Simulation summary

Compound; Space group; Functional; ΔH_f [eV atom⁻¹]
InN₈ScY₆; #12; SevenNet-0 (machine-learned potential); -1.50
BN₂Sc; #156; DFT-PBEsol; -0.86